Computed values

| Formula | Space group | Functional | Remark | Result |
|---|---|---|---|---|
| trigonal HfSn3S3Se5 | #156 | rVV10 | - | harmonic average of the effective mass of holes over crystal directions 0.679 m_0; modulus of rigidity (Hill average) 19.02 GPa; modulus of elasticity (Hill average) 48.37 GPa; elastic stiffness coefficient c11 105.6 GPa; elastic stiffness coefficient c12 28.59 GPa |
| MgZn4Se5 | R3m | r²SCAN | - | harmonic average of the effective mass of holes over crystal directions 0.347 m_0 |
| tetragonal BeMg2ZnTe4 | #111 | r2SCAN+D3(BJ)-ATM | - | harmonic average of the effective mass of holes over crystal directions 0.413 m_0; max. Γ phonon freq. (computed cell) 405.9 1/cm; energy relative to the composition-weighted average of BeZn3Te4 and BeMg3Te4 in their P-43m forms 12.17 meV atom⁻¹ |
| rhombohedral InAl4SbAs4 | #160 | PBEsol | - | harmonic average of the effective mass of holes over crystal directions 0.225 m_0; modulus of rigidity (Hill average) 33.87 GPa; modulus of elasticity (Hill average) 86.32 GPa; elastic stiffness coefficient c11 114.6 GPa; elastic stiffness coefficient c12 40.56 GPa |
| rhombohedral K2H6GeO6 | #148 | PBEsol | doubtful | harmonic average of the effective mass of holes over crystal directions 4.246 m_0 |
| trigonal BaSn2Te3 | #164 | r²SCAN | - | harmonic average of the effective mass of holes over crystal directions 0.201 m_0 |
| tetragonal Sc2InYN4 | #99 | LDA | doubtful: the gap is so narrow that the bands may be inverted | harmonic average of the effective mass of holes over crystal directions 0.400 m_0 |
| tetragonal In5P4As | #119 | r2SCAN+SOC | - | harmonic average of the effective mass of holes over crystal directions 0.151 m_0 |
| trigonal CaH2CdO2Cl2 | #156 | BEEF-vdW | doubtful | harmonic average of the effective mass of holes over crystal directions 1.702 m_0 |
| Al4InP4Sb | I-4 | rev-vdW-DF2 | - | harmonic average of the effective mass of holes over crystal directions 0.295 m_0 |
| ZrTiSe3S3 | Pm | optB88-vdW | - | harmonic average of the effective mass of holes over crystal directions 0.532 m_0; energy relative to the composition-weighted average of ZrTiS6 and ZrTiSe6 in their Pm forms 13.72 meV atom⁻¹ |
| orthorhombic Au2SiSe3 | #36 | SCAN+rVV10 | - | harmonic average of the effective mass of holes over crystal directions 0.621 m_0 |